Simulation summary

* O interstitial in amorphous InGaZnO4, peroxo site, q = 0 geometry: d(O–Ga) = 1.88 Å, d(O–Zn) = 1.98 Å, d(O′–Zn) = 2.02 Å, d(O′–In) = 2.45 Å: HISS (remark: a learned potential made the glass; not checked against measurements, and a related check on crystals missed; a single hole may be bound too weakly; one site in one model; includes a lasting rearrangement of the glass) transition level below conduction band (0/-1) 1.40 eV, transition level below conduction band (-1/-2) 1.81 eV, transition level above valence band (0/-1) 2.05 eV, transition level above valence band (-1/-2) 1.64 eV